DFT results

r²SCAN+rVV10 run on YF3(010) surface, top Y atom (originally bonded to 8 F) carrying 2 NMe2 (the surface has 2 F fewer), in-plane supercell area: 1.66 nm2 (remark: a state may be metastable) finished: Bader atomic charge of Y = 2.32 e, summed ligand Bader charge = -1.31 e, outward shift of the Y atom = 0.09 angstrom, bond length from the Y atom to its nearest bonded surface atom = 2.27 angstrom, CN of Y to the surface (remaining bonds, excluding ligands) = 6